DFT results

When Rh-substituting Ta at the [001] symmetric tilt Σ5 (310) grain boundary in CsCl-type RhAl (substituting for Rh 2.1 Å from the boundary plane, one solute atom per 0.84 nm²) is calculated with r2SCAN (remark: not checked against measurements), the segregation energy from a substitutional site in bulk RhAl (negative if bound) is -0.66 eV.